Calculated properties

According to BEEF-vdW, HfTa₃Si₂ (Fmm2, no. 42) has a formation energy of -0.60 eV per atom.
According to PBEsol, Th₄N₄BrCl₃ (I4mm, no. 107) has a formation energy of -2.18 eV per atom.
At the r2SCAN+D3(BJ) level, NbTe₂H (R3m, no. 160) shows a formation energy of -0.55 eV per atom.
According to PET-OMat-S (machine-learned potential), Sr₂BeP₂ (Cmc2₁, no. 36) has a formation energy of -0.90 eV per atom.
According to PET-OMAD-S (machine-learned potential), K₂AlGaSe₄ (I4̄, no. 82) has a formation energy of -0.98 eV per atom.
At the HSE06 level, AuCu₂PSe₄ (I4̄2m, no. 121) shows a formation energy of -0.19 eV per atom.
At the PET-MAD-S 1.6+D3(BJ) (machine-learned potential) level, Rb2Na2HgP2 (R-3m) shows a formation energy of -0.43 eV per atom.
At the OFR2 level, Mg₂Pd₃Sb (P3̄m1, no. 164) shows a formation energy of -0.61 eV per atom.
At the r²SCAN level, lanthanum disilicide (P6/mmm, no. 191) shows a formation energy of -0.67 eV per atom. Experiment gives LaSi2 (I41/amd) a formation enthalpy of -183 kJ/mol (298 K).
According to r2SCAN+D3(BJ), Ga₃Al₂As₄Sb (R3m, no. 160) (remark: doubtful: it includes the strain energy of another functional's geometry) has a formation energy of -0.43 eV per atom.
According to r²SCAN, lithium hexafluorotitanate (Fm3̄m, no. 225) has a formation energy of -3.21 eV per atom.
At the PBEsol level, ZrTiC (Pmmn, no. 59) shows a formation energy of -0.66 eV per atom.
At the PBEsol level, Zr2InC (R3m) shows a formation energy of -0.77 eV per atom.
According to mBEEF, Ti2MoRu (Fm-3m) has a formation energy of -0.44 eV per atom.
At the PET-OMAD-S (machine-learned potential) level, kesterite-type Li₂CuPS₄ shows a formation energy of -0.75 eV per atom.
At the HSE06 level, Zr₃CuAl₃Ge₂ (P6̄2m, no. 189) (remark: doubtful: it includes the strain energy of another functional's geometry) shows a formation energy of -0.66 eV per atom.
According to r²SCAN, CGeSi₄ (P3m1, no. 156) has a formation energy of 0.29 eV per atom.
At the BEEF-vdW level, Y2Zn6In (P-3m1) (remark: doubtful: it includes the strain energy of another functional's geometry) shows a formation energy of -0.28 eV per atom.
At the PBEsol level, Ti₆Mn₃Tl₂In (Cmmm, no. 65) (remark: doubtful: it relaxed to a cell whose proportions differ from the given one's by over 8%) shows a formation energy of -0.19 eV per atom.
According to MACE-MPA-0 (machine-learned potential), SnZrPb₂O₇ (C2, no. 5) has a formation energy of -1.68 eV per atom.
At the rVV10 level, MoAlOCl4 (C2/m) (remark: doubtful) shows a formation energy of -1.35 eV per atom.
According to MS0, Ag₂In (C2/c, no. 15) has a formation energy of -0.08 eV per atom.
According to PBEsol, SrPdZn₄ (P6̄m2, no. 187) has a formation energy of -0.35 eV per atom.
According to LDA, Zr2RhNiCu2Al2 (P-4m2) has a formation energy of -0.58 eV per atom.